Simulation summary

HSE06 run on Zr₃TiTe₈, nanosheet finished: work function = 4.84 eV